Relaxed structures from a DFT study of Ti substituting for Co at the Σ3 (112)[1-10] symmetric tilt grain boundary in fluorite CoSi2

They can include metastable forms and reference structures, such as a clean host or a free molecule. Learned potentials proposed many of the starting structures, and made any amorphous part.

A periodic cell (Co65Si132Ti), relaxed in r2SCAN with the first 27 atoms held:
198
Lattice="11.276 0 0 0 9.2068 0 0 0 24.1439" pbc="T T T"
Si 0.94 2.665 0.966
Si 4.698 2.665 0.966
Si 8.457 2.665 0.966
Co 0.94 4.941 1.145
Co 4.698 4.941 1.145
Co 8.457 4.941 1.145
Si 0.94 7.253 1.174
Si 4.698 7.253 1.174
Si 8.457 7.253 1.174
Si 0.94 2.049 22.768
Si 4.698 2.049 22.768
Si 8.457 2.049 22.768
Si 0.94 6.707 22.861
Si 4.698 6.707 22.861
Si 8.457 6.707 22.861
Co 0.94 4.336 22.952
Co 4.698 4.336 22.952
Co 8.457 4.336 22.952
Si 2.819 5.311 23.992
Si 6.578 5.311 23.992
Si 10.336 5.311 23.992
Co 2.819 7.699 24.004
Co 6.578 7.699 24.004
Co 10.336 7.699 24.004
Si 2.819 0.884 24.141
Si 6.578 0.884 24.141
Si 10.336 0.884 24.141
Co 6.577 1.85 1.999
Co 2.821 1.852 2
Co 10.34 1.85 1.998
Si 2.822 8.725 2.094
Si 6.581 8.722 2.091
Si 10.339 8.722 2.091
Si 2.82 4.175 2.206
Si 6.578 4.175 2.205
Si 10.339 4.175 2.205
Si 0.946 1.131 3.193
Si 4.698 1.131 3.193
Si 8.459 1.13 3.18
Co 0.943 8.053 3.245
Co 4.702 8.052 3.246
Co 8.461 8.052 3.244
Si 0.947 5.718 3.265
Si 4.702 5.717 3.265
Si 8.463 5.715 3.266
Si 6.579 2.623 4.249
Si 10.351 2.623 4.25
Si 2.827 2.625 4.252
Co 2.825 4.941 4.343
Co 6.581 4.938 4.341
Co 10.347 4.938 4.341
Si 6.582 7.25 4.343
Si 10.341 7.249 4.342
Si 2.823 7.251 4.343
Co 8.466 1.877 5.335
Co 0.958 1.879 5.356
Co 4.7 1.88 5.356
Si 0.95 4.179 5.425
Si 4.703 4.179 5.422
Si 8.466 4.179 5.402
Si 0.951 8.783 5.416
Si 4.707 8.784 5.416
Si 8.468 8.78 5.414
Si 6.585 1.11 6.428
Si 10.349 1.111 6.429
Si 2.83 1.117 6.475
Si 2.827 5.714 6.507
Si 6.579 5.714 6.501
Si 10.366 5.715 6.501
Co 2.829 8.018 6.51
Co 6.589 8.015 6.515
Co 10.348 8.014 6.514
Si 0.968 2.636 7.541
Si 4.699 2.637 7.541
Si 8.476 2.661 7.501
Co 0.957 4.943 7.611
Co 4.702 4.947 7.603
Co 8.479 4.972 7.57
Si 0.954 7.245 7.594
Si 4.707 7.252 7.587
Si 8.468 7.269 7.612
Co 6.593 1.877 8.587
Co 10.356 1.875 8.592
Si 6.608 4.174 8.629
Co 2.836 1.873 8.675
Si 2.829 4.183 8.691
Si 10.34 4.172 8.657
Si 2.831 8.773 8.659
Si 6.581 8.779 8.653
Si 10.361 8.775 8.65
Si 8.475 1.119 9.584
Si 0.933 1.08 9.707
Si 4.739 1.093 9.721
Si 4.73 5.671 9.733
Si 8.489 5.707 9.71
Si 0.931 5.639 9.766
Co 0.944 7.988 9.812
Co 4.72 7.997 9.816
Co 8.472 8.086 9.861
Si 6.652 2.51 10.748
Si 2.832 7.167 10.701
Si 6.593 7.17 10.717
Si 10.354 7.171 10.721
Si 2.809 2.548 10.785
Si 10.325 2.513 10.755
Co 6.69 4.873 10.828
Co 10.286 4.871 10.878
Co 2.819 4.913 10.975
Si 4.814 4.063 11.641
Si 0.856 4.013 11.831
Co 8.489 1.388 11.887
Co 0.886 1.69 11.955
Co 4.808 1.775 11.962
Si 8.454 3.809 11.98
Si 1.119 8.461 12.029
Si 4.521 8.514 12.021
Si 8.485 8.254 12.099
Si 2.841 0.992 12.8
Si 6.583 6.471 13.039
Si 10.346 6.512 13.044
Si 2.832 6.298 13.069
Si 6.705 1.883 13.235
Si 10.261 1.938 13.248
Ti 2.964 3.541 13.208
Co 6.453 4.159 13.211
Co 10.335 4.247 13.268
Co 0.969 7.332 14.042
Co 4.701 7.387 14.033
Co 8.452 7.281 14.093
Si 0.842 0.443 14.212
Si 8.474 0.405 14.181
Si 4.8 0.466 14.225
Si 0.971 5.004 14.308
Si 8.402 4.982 14.27
Si 4.713 5.14 14.276
Co 2.809 1.239 15.107
Si 2.821 8.102 15.238
Co 6.622 1.125 15.335
Co 10.308 1.13 15.335
Si 6.587 8.038 15.264
Si 10.336 8.028 15.258
Si 6.57 3.453 15.361
Si 10.308 3.477 15.378
Si 2.714 3.464 15.619
Si 0.927 6.59 16.324
Si 4.691 6.6 16.319
Si 8.447 6.554 16.346
Si 0.898 1.937 16.422
Si 4.712 1.935 16.398
Co 8.418 4.246 16.422
Co 4.663 4.261 16.378
Si 8.455 1.945 16.451
Co 0.873 4.286 16.495
Si 2.811 0.451 17.395
Co 6.563 7.312 17.431
Co 10.327 7.324 17.432
Co 2.813 7.36 17.4
Si 6.583 0.408 17.505
Si 10.322 0.411 17.51
Si 6.549 5.015 17.49
Si 10.27 5.026 17.519
Si 2.798 5.066 17.524
Si 0.935 8.094 18.516
Si 4.686 8.099 18.517
Si 8.444 8.085 18.523
Co 0.948 1.185 18.572
Co 4.679 1.191 18.557
Co 8.451 1.183 18.612
Si 0.923 3.488 18.626
Si 4.684 3.496 18.572
Si 8.443 3.484 18.593
Si 6.571 6.549 19.608
Si 10.329 6.55 19.611
Si 2.816 6.57 19.595
Si 6.559 1.949 19.677
Si 10.336 1.947 19.685
Si 2.815 1.953 19.677
Co 6.556 4.243 19.666
Co 10.32 4.242 19.691
Co 2.816 4.254 19.675
Si 0.943 0.428 20.719
Si 4.692 0.433 20.712
Si 8.454 0.421 20.741
Si 0.932 5.034 20.744
Si 4.69 5.036 20.744
Si 8.439 5.028 20.741
Co 0.937 7.324 20.685
Co 4.694 7.328 20.686
Co 8.452 7.321 20.692
Si 2.816 8.102 21.714
Si 6.574 8.1 21.718
Si 10.335 8.098 21.717
Si 2.819 3.572 21.834
Si 6.574 3.571 21.833
Si 10.334 3.569 21.845
Co 2.819 1.173 21.91
Co 6.573 1.173 21.908
Co 10.339 1.169 21.911

A periodic cell (Co65Si132Ti), relaxed in r2SCAN with the first 27 atoms held:
198
Lattice="11.276 0 0 0 9.2068 0 0 0 24.1439" pbc="T T T"
Si 0.94 2.665 0.966
Si 4.698 2.665 0.966
Si 8.457 2.665 0.966
Co 0.94 4.941 1.145
Co 4.698 4.941 1.145
Co 8.457 4.941 1.145
Si 0.94 7.253 1.174
Si 4.698 7.253 1.174
Si 8.457 7.253 1.174
Si 0.94 2.049 22.768
Si 4.698 2.049 22.768
Si 8.457 2.049 22.768
Si 0.94 6.707 22.861
Si 4.698 6.707 22.861
Si 8.457 6.707 22.861
Co 0.94 4.336 22.952
Co 4.698 4.336 22.952
Co 8.457 4.336 22.952
Si 2.819 5.311 23.992
Si 6.578 5.311 23.992
Si 10.336 5.311 23.992
Co 2.819 7.699 24.004
Co 6.578 7.699 24.004
Co 10.336 7.699 24.004
Si 2.819 0.884 24.141
Si 6.578 0.884 24.141
Si 10.336 0.884 24.141
Co 2.82 1.86 1.995
Co 6.578 1.859 1.994
Co 10.336 1.86 1.994
Si 2.818 8.732 2.087
Si 6.576 8.731 2.087
Si 10.336 8.732 2.087
Si 2.819 4.19 2.201
Si 6.578 4.188 2.198
Si 10.337 4.19 2.201
Si 4.699 1.149 3.178
Si 8.456 1.149 3.178
Si 0.939 1.152 3.181
Co 0.939 8.074 3.243
Co 4.696 8.072 3.241
Co 8.456 8.073 3.241
Si 0.939 5.743 3.257
Si 4.696 5.74 3.256
Si 8.458 5.741 3.256
Si 2.821 2.661 4.23
Si 6.577 2.659 4.229
Si 10.334 2.662 4.23
Co 2.817 4.975 4.333
Co 6.577 4.974 4.325
Co 10.338 4.976 4.333
Si 2.817 7.287 4.348
Si 6.576 7.286 4.342
Si 10.335 7.289 4.348
Co 0.94 1.934 5.329
Co 4.703 1.926 5.324
Co 8.454 1.927 5.325
Si 0.939 4.247 5.414
Si 4.7 4.232 5.399
Si 8.455 4.233 5.399
Si 0.939 8.83 5.404
Si 4.699 8.825 5.401
Si 8.456 8.825 5.401
Si 2.824 1.163 6.39
Si 6.578 1.161 6.415
Si 10.332 1.163 6.39
Si 2.82 5.775 6.484
Si 6.576 5.775 6.475
Si 10.332 5.775 6.484
Co 2.819 8.072 6.522
Co 6.577 8.069 6.511
Co 10.336 8.073 6.523
Si 4.722 2.736 7.479
Si 8.427 2.737 7.48
Si 0.936 2.755 7.476
Co 4.708 5.037 7.572
Co 8.445 5.037 7.573
Co 0.938 5.061 7.603
Si 0.939 7.35 7.622
Si 4.701 7.324 7.609
Si 8.453 7.325 7.609
Co 2.845 1.974 8.52
Co 10.304 1.975 8.52
Co 6.575 1.943 8.578
Si 6.576 4.233 8.639
Si 2.832 4.267 8.632
Si 10.32 4.268 8.632
Si 6.574 8.843 8.64
Si 2.829 8.861 8.647
Si 10.32 8.86 8.647
Si 0.936 1.21 9.439
Si 4.692 1.184 9.566
Si 8.458 1.184 9.568
Si 4.726 5.727 9.726
Si 8.422 5.726 9.726
Si 0.937 5.772 9.741
Co 4.705 8.131 9.863
Co 8.442 8.13 9.862
Co 0.936 8.188 9.918
Si 2.861 2.66 10.706
Si 10.286 2.66 10.706
Si 2.826 7.248 10.718
Si 6.574 7.205 10.714
Si 10.322 7.249 10.718
Si 6.575 2.518 10.771
Co 6.573 4.895 10.86
Co 2.878 4.99 10.851
Co 10.269 4.99 10.851
Si 0.936 4.082 11.653
Ti 0.936 1.504 11.9
Co 4.668 1.453 11.871
Co 8.485 1.456 11.874
Si 4.71 3.888 11.907
Si 8.438 3.891 11.907
Si 4.683 8.294 12.102
Si 8.467 8.296 12.101
Si 0.937 8.138 12.183
Si 2.817 6.395 13.03
Si 10.328 6.395 13.029
Si 6.573 6.497 13.032
Co 2.711 4.068 13.129
Co 10.438 4.067 13.13
Si 6.574 1.895 13.208
Co 6.574 4.23 13.206
Si 2.934 1.836 13.346
Si 10.216 1.836 13.349
Co 0.934 7.17 14.142
Co 4.675 7.271 14.069
Co 8.471 7.271 14.069
Si 4.714 0.389 14.217
Si 8.434 0.389 14.218
Si 0.935 0.327 14.284
Si 0.937 4.901 14.306
Si 4.649 4.94 14.25
Si 8.499 4.94 14.251
Co 6.574 1.102 15.303
Si 2.815 3.396 15.345
Si 6.574 3.441 15.32
Si 10.332 3.395 15.346
Si 2.808 7.972 15.283
Si 6.574 7.996 15.256
Si 10.34 7.972 15.282
Co 2.841 1.05 15.402
Co 10.306 1.05 15.404
Si 4.697 6.511 16.326
Si 8.452 6.51 16.326
Si 4.714 1.897 16.447
Si 8.434 1.897 16.447
Co 0.936 4.16 16.425
Co 4.685 4.205 16.394
Co 8.463 4.204 16.394
Si 0.937 6.476 16.375
Si 0.936 1.857 16.453
Co 2.824 7.255 17.447
Co 6.575 7.275 17.417
Co 10.326 7.256 17.447
Si 6.576 0.375 17.49
Si 2.811 4.954 17.498
Si 6.574 4.967 17.477
Si 10.337 4.955 17.498
Si 2.82 0.352 17.55
Si 10.332 0.352 17.552
Si 0.937 8.033 18.527
Si 4.702 8.047 18.518
Si 8.447 8.048 18.518
Co 0.938 1.128 18.627
Co 4.706 1.146 18.611
Co 8.444 1.147 18.611
Si 0.938 3.428 18.599
Si 4.698 3.452 18.574
Si 8.454 3.452 18.574
Si 2.821 6.505 19.619
Si 6.577 6.516 19.599
Si 10.334 6.505 19.619
Si 2.822 1.914 19.693
Si 6.575 1.924 19.692
Si 10.328 1.915 19.693
Co 2.818 4.203 19.679
Co 6.576 4.213 19.669
Co 10.334 4.204 19.679
Si 4.702 0.4 20.745
Si 8.455 0.4 20.745
Si 0.938 5 20.736
Si 4.699 5.005 20.732
Si 8.454 5.005 20.733
Co 0.94 7.29 20.692
Co 4.702 7.298 20.688
Co 8.454 7.298 20.688
Si 0.94 0.393 20.756
Si 2.821 8.077 21.715
Si 6.579 8.081 21.716
Si 10.336 8.077 21.715
Si 2.821 3.554 21.843
Si 6.578 3.558 21.837
Si 10.336 3.554 21.843
Co 2.821 1.152 21.922
Co 6.578 1.158 21.919
Co 10.336 1.152 21.921

A periodic cell (Co65Si132Ti), relaxed in r2SCAN with the first 27 atoms held:
198
Lattice="11.276 0 0 0 9.2068 0 0 0 24.1439" pbc="T T T"
Si 0.94 2.665 0.966
Si 4.698 2.665 0.966
Si 8.457 2.665 0.966
Co 0.94 4.941 1.145
Co 4.698 4.941 1.145
Co 8.457 4.941 1.145
Si 0.94 7.253 1.174
Si 4.698 7.253 1.174
Si 8.457 7.253 1.174
Si 0.94 2.049 22.768
Si 4.698 2.049 22.768
Si 8.457 2.049 22.768
Si 0.94 6.707 22.861
Si 4.698 6.707 22.861
Si 8.457 6.707 22.861
Co 0.94 4.336 22.952
Co 4.698 4.336 22.952
Co 8.457 4.336 22.952
Si 2.819 5.311 23.992
Si 6.578 5.311 23.992
Si 10.336 5.311 23.992
Co 2.819 7.699 24.004
Co 6.578 7.699 24.004
Co 10.336 7.699 24.004
Si 2.819 0.884 24.141
Si 6.578 0.884 24.141
Si 10.336 0.884 24.141
Co 2.817 1.841 1.993
Co 6.577 1.84 1.996
Co 10.336 1.84 1.998
Si 2.816 8.713 2.094
Si 6.573 8.712 2.094
Si 10.334 8.713 2.094
Si 2.818 4.161 2.199
Si 6.577 4.159 2.199
Si 10.336 4.158 2.199
Si 0.938 1.11 3.185
Si 4.693 1.105 3.171
Si 8.454 1.108 3.181
Co 0.936 8.033 3.249
Co 4.693 8.027 3.248
Co 8.453 8.033 3.245
Si 0.936 5.694 3.263
Si 4.692 5.693 3.261
Si 8.45 5.691 3.265
Si 2.809 2.586 4.241
Si 6.568 2.581 4.247
Si 10.332 2.585 4.254
Co 2.813 4.906 4.337
Co 6.57 4.899 4.34
Co 10.332 4.904 4.335
Si 2.812 7.221 4.343
Si 6.576 7.212 4.334
Si 10.331 7.212 4.332
Co 4.681 1.811 5.338
Co 0.941 1.828 5.358
Co 8.446 1.825 5.351
Si 0.928 4.126 5.396
Si 4.691 4.128 5.391
Si 8.458 4.119 5.395
Si 0.934 8.73 5.423
Si 4.689 8.723 5.418
Si 8.447 8.722 5.423
Si 6.581 1.035 6.446
Si 10.328 1.044 6.433
Si 2.796 1.058 6.49
Si 6.571 5.647 6.494
Si 2.817 5.668 6.476
Si 10.328 5.654 6.496
Co 6.565 7.944 6.515
Co 2.813 7.971 6.533
Co 10.328 7.956 6.502
Si 4.694 2.522 7.434
Si 0.916 2.54 7.542
Si 8.451 2.528 7.546
Co 4.692 4.842 7.588
Co 0.914 4.874 7.577
Co 8.468 4.86 7.576
Si 0.916 7.176 7.58
Si 4.694 7.162 7.566
Si 8.454 7.162 7.582
Si 2.723 4.151 8.534
Co 10.333 1.738 8.63
Si 6.662 4.096 8.579
Si 10.318 4.052 8.643
Co 2.808 1.846 8.729
Co 6.535 1.761 8.65
Si 10.332 8.641 8.668
Si 2.79 8.699 8.687
Si 6.575 8.654 8.669
Si 0.908 0.946 9.73
Si 8.461 0.957 9.7
Si 0.906 5.555 9.733
Si 4.737 5.69 9.687
Si 4.696 0.824 9.765
Si 8.459 5.527 9.778
Co 4.657 7.849 9.842
Co 0.947 7.861 9.827
Co 8.446 7.884 9.811
Ti 4.642 3.269 9.863
Si 10.316 7.062 10.734
Si 6.723 2.317 10.848
Si 10.31 2.399 10.772
Co 6.524 4.739 10.834
Co 10.376 4.755 10.829
Si 2.783 6.964 10.766
Si 6.6 7.062 10.767
Si 2.658 2.303 10.986
Si 8.47 3.933 11.933
Co 0.866 1.469 12.015
Co 4.722 1.498 12.01
Co 8.487 1.544 11.999
Si 0.788 3.828 12.039
Si 0.888 8.367 12.046
Si 8.473 8.404 12.038
Si 4.736 8.396 12.055
Si 4.923 3.768 12.285
Co 2.832 4.277 12.951
Si 2.826 6.641 13.11
Si 10.326 6.688 13.134
Si 6.6 6.697 13.166
Si 2.816 1.967 13.306
Si 6.601 2.107 13.317
Si 10.335 2.121 13.303
Co 10.286 4.431 13.318
Co 6.701 4.453 13.353
Co 0.957 7.449 14.112
Co 4.686 7.472 14.118
Co 8.468 7.535 14.132
Si 0.91 0.559 14.213
Si 4.726 0.572 14.213
Si 8.468 0.617 14.205
Si 0.982 5.128 14.221
Si 4.686 5.17 14.256
Si 8.505 5.221 14.389
Co 2.818 1.26 15.35
Si 2.826 3.599 15.254
Si 2.818 8.184 15.3
Si 6.575 8.198 15.308
Si 10.36 8.191 15.308
Co 6.587 1.278 15.369
Co 10.338 1.27 15.373
Si 6.609 3.6 15.423
Si 10.332 3.594 15.401
Si 0.952 6.665 16.344
Si 0.951 2.047 16.445
Si 4.694 2.046 16.444
Co 0.985 4.358 16.371
Co 4.671 4.362 16.376
Si 4.695 6.676 16.353
Si 8.463 6.702 16.383
Si 8.466 2.058 16.469
Co 8.473 4.378 16.505
Si 2.822 0.499 17.505
Si 6.58 0.5 17.517
Si 10.341 0.497 17.52
Si 2.825 5.103 17.508
Si 6.551 5.103 17.517
Si 10.39 5.103 17.513
Co 2.822 7.403 17.452
Co 6.57 7.405 17.458
Co 10.355 7.404 17.46
Si 0.95 8.166 18.543
Si 4.697 8.168 18.542
Si 8.462 8.158 18.543
Co 8.459 1.248 18.621
Co 0.946 1.261 18.609
Co 4.697 1.262 18.607
Si 8.46 3.543 18.623
Si 0.951 3.564 18.557
Si 4.694 3.566 18.558
Si 2.821 6.599 19.613
Si 6.578 6.597 19.619
Si 10.342 6.598 19.619
Si 2.822 2.007 19.7
Si 6.574 2.001 19.701
Si 10.344 2.002 19.7
Co 2.821 4.295 19.676
Co 6.569 4.292 19.681
Co 10.352 4.293 19.679
Si 0.943 0.459 20.731
Si 4.699 0.46 20.731
Si 8.459 0.453 20.74
Si 8.46 5.061 20.748
Co 0.944 7.359 20.701
Co 4.7 7.358 20.699
Co 8.46 7.351 20.698
Si 0.948 5.065 20.752
Si 4.695 5.064 20.751
Si 2.823 8.124 21.73
Si 6.581 8.12 21.728
Si 10.339 8.122 21.729
Si 2.82 3.587 21.832
Si 6.576 3.587 21.836
Si 10.34 3.587 21.835
Co 2.82 1.189 21.914
Co 6.578 1.187 21.915
Co 10.338 1.189 21.914

A periodic cell (Co65Si132Ti), relaxed in r2SCAN with the first 27 atoms held:
198
Lattice="11.276 0 0 0 9.2068 0 0 0 24.1439" pbc="T T T"
Si 0.94 2.665 0.966
Si 4.698 2.665 0.966
Si 8.457 2.665 0.966
Co 0.94 4.941 1.145
Co 4.698 4.941 1.145
Co 8.457 4.941 1.145
Si 0.94 7.253 1.174
Si 4.698 7.253 1.174
Si 8.457 7.253 1.174
Si 0.94 2.049 22.768
Si 4.698 2.049 22.768
Si 8.457 2.049 22.768
Si 0.94 6.707 22.861
Si 4.698 6.707 22.861
Si 8.457 6.707 22.861
Co 0.94 4.336 22.952
Co 4.698 4.336 22.952
Co 8.457 4.336 22.952
Si 2.819 5.311 23.992
Si 6.578 5.311 23.992
Si 10.336 5.311 23.992
Co 2.819 7.699 24.004
Co 6.578 7.699 24.004
Co 10.336 7.699 24.004
Si 2.819 0.884 24.141
Si 6.578 0.884 24.141
Si 10.336 0.884 24.141
Co 2.818 1.845 1.994
Co 6.577 1.847 1.994
Co 10.337 1.845 1.994
Si 2.819 8.716 2.092
Si 6.577 8.717 2.091
Si 10.335 8.715 2.091
Si 2.819 4.166 2.202
Si 6.577 4.168 2.203
Si 10.337 4.167 2.202
Si 0.939 1.114 3.174
Si 4.697 1.118 3.175
Si 8.455 1.117 3.174
Co 0.938 8.039 3.242
Co 4.699 8.041 3.243
Co 8.454 8.04 3.242
Si 0.938 5.701 3.265
Si 4.698 5.703 3.267
Si 8.455 5.702 3.267
Si 2.817 2.603 4.243
Si 6.575 2.604 4.244
Si 10.336 2.602 4.243
Co 2.818 4.917 4.34
Co 6.575 4.919 4.344
Co 10.335 4.915 4.341
Si 2.818 7.225 4.332
Si 6.576 7.229 4.34
Si 10.333 7.224 4.332
Co 0.94 1.842 5.332
Co 4.694 1.849 5.335
Co 8.455 1.848 5.332
Si 0.939 4.141 5.407
Si 8.455 4.15 5.409
Si 4.696 4.151 5.413
Si 0.937 8.745 5.415
Si 4.7 8.749 5.415
Si 8.451 8.748 5.415
Si 2.816 1.068 6.425
Si 6.574 1.072 6.416
Si 10.336 1.063 6.412
Si 2.816 5.669 6.506
Si 6.57 5.676 6.509
Si 10.336 5.666 6.506
Co 2.822 7.969 6.499
Co 6.576 7.975 6.515
Co 10.328 7.965 6.501
Si 0.938 2.584 7.517
Si 4.682 2.607 7.512
Si 8.453 2.607 7.507
Co 0.941 4.886 7.595
Co 4.693 4.911 7.603
Co 8.45 4.915 7.597
Si 0.938 7.185 7.561
Si 4.694 7.204 7.599
Si 8.454 7.208 7.605
Co 2.811 1.81 8.6
Co 6.565 1.828 8.578
Co 10.335 1.801 8.578
Si 10.328 4.111 8.645
Si 2.811 8.711 8.64
Si 10.334 8.704 8.643
Si 2.819 4.112 8.67
Si 6.573 4.123 8.664
Si 6.57 8.724 8.651
Si 4.696 1.055 9.617
Si 8.443 1.063 9.596
Si 0.935 1.006 9.661
Si 0.936 5.565 9.756
Si 4.7 5.581 9.767
Si 8.442 5.59 9.758
Co 0.938 7.906 9.764
Co 4.69 7.979 9.829
Co 8.45 7.996 9.849
Si 10.324 2.445 10.699
Si 6.566 2.466 10.739
Si 2.812 7.097 10.703
Si 6.572 7.106 10.703
Si 10.333 7.098 10.707
Si 2.812 2.437 10.751
Co 2.836 4.798 10.901
Co 6.574 4.816 10.883
Co 10.302 4.798 10.854
Si 0.92 3.903 11.793
Co 4.721 1.447 11.903
Co 8.391 1.443 11.88
Co 0.918 1.525 11.916
Si 4.69 3.83 11.969
Si 8.472 3.837 11.978
Si 4.746 8.284 12.049
Si 0.909 8.372 11.954
Si 8.432 8.299 12.073
Si 2.847 6.5 13.042
Si 10.148 1.941 13.121
Si 6.574 6.563 13.069
Si 10.328 6.591 13.078
Si 2.931 1.832 13.211
Si 6.578 1.989 13.222
Co 2.805 4.226 13.324
Co 6.573 4.301 13.253
Co 10.355 4.332 13.295
Si 0.922 0.43 14.082
Si 4.71 0.486 14.144
Co 4.686 7.394 14.1
Co 8.451 7.394 14.105
Co 0.983 7.47 14.063
Si 8.425 0.501 14.184
Ti 0.896 2.871 14.184
Si 4.708 5.072 14.297
Si 8.436 5.077 14.3
Si 0.948 5.298 14.275
Si 2.845 8.119 15.248
Co 6.532 1.19 15.319
Co 10.378 1.231 15.289
Si 6.58 8.094 15.29
Si 10.32 8.129 15.277
Si 6.576 3.533 15.361
Si 2.921 3.556 15.469
Si 10.183 3.587 15.45
Si 4.718 1.991 16.447
Si 8.431 1.975 16.426
Co 0.94 4.293 16.394
Si 0.93 6.626 16.368
Si 4.712 6.599 16.354
Si 8.443 6.62 16.354
Si 0.932 1.969 16.531
Co 4.701 4.288 16.464
Co 8.409 4.31 16.474
Co 2.819 7.417 17.39
Co 10.334 7.36 17.433
Si 6.587 0.448 17.507
Si 2.836 0.487 17.45
Si 10.318 0.45 17.484
Si 2.804 5.104 17.521
Si 6.559 5.064 17.54
Si 10.333 5.064 17.526
Co 6.571 7.363 17.451
Si 0.933 8.125 18.54
Si 4.698 8.124 18.542
Si 8.455 8.124 18.532
Co 0.959 1.22 18.585
Co 4.683 1.22 18.579
Co 8.46 1.222 18.591
Si 4.713 3.527 18.626
Si 8.447 3.523 18.623
Si 0.93 3.551 18.595
Si 2.82 6.6 19.594
Si 6.577 6.575 19.622
Si 10.335 6.578 19.613
Si 2.82 1.991 19.706
Si 6.572 1.978 19.683
Si 10.341 1.976 19.686
Co 2.813 4.291 19.673
Co 6.574 4.272 19.709
Co 10.34 4.271 19.687
Si 0.942 0.443 20.728
Si 4.696 0.444 20.724
Si 8.459 0.445 20.728
Co 0.942 7.342 20.689
Co 4.695 7.344 20.694
Co 8.459 7.346 20.695
Si 0.938 5.055 20.756
Si 4.691 5.055 20.756
Si 8.459 5.051 20.753
Si 2.818 8.111 21.729
Si 6.577 8.113 21.726
Si 10.34 8.113 21.725
Si 2.818 3.584 21.835
Si 10.335 3.579 21.841
Co 2.819 1.182 21.909
Co 6.575 1.183 21.904
Co 10.34 1.183 21.906
Si 6.579 3.578 21.85
